At the HSE06 level, Mg3HgS4 (P-43m) shows a calculated band gap of 2.98 eV. According to HSE06, B2Ca2O5 (P21/c, monoclinic) has a calculated band gap of 6.52 eV. According to HSE06, Ga2Se4Te (I4/m, tetragonal) has a calculated band gap of 2.20 eV. At the HSE06 level, Sr3Ga2GeSi (Imm2) shows a calculated band gap of 0.00 eV. According to HSE06, As2SnSr2 (P4/mbm, tetragonal) has a calculated band gap of 0.00 eV. At the r2SCAN+rVV10 level, BrCaHS (P63mc, hexagonal) shows a calculated band gap of 4.52 eV. At the HSE06 level, C30H40S2 (P-1, triclinic) shows a calculated band gap of 3.47 eV. At the r2SCAN+rVV10 level, Br8In2RbU (P2/m, monoclinic) shows a calculated band gap of 0.00 eV. At the HSE06 level, Ru3SiV2 (Cmmm, orthorhombic) shows a calculated band gap of 0.00 eV. At the r2SCAN+rVV10 level, Cl6KTaTl (P-31c, trigonal) shows a calculated band gap of 0.37 eV. According to HSE06, CeNa2S6Sr3 (C2/m, monoclinic) has a calculated band gap of 2.40 eV. At the HSE06 level, Br6K2RhTl (R-3, rhombohedral) shows a calculated band gap of 2.33 eV.